Simulation summary

When GaNiIrLi in Imm2 is calculated with hybrid DFT (HSE06), the calculated band gap is 0.00 eV.
When AlGa2P2Sb in Cm is calculated with DFT-PBEsol, the transverse speed of sound in a polycrystal is 3.142 km/s and the elastic Debye temperature is 366.8 K.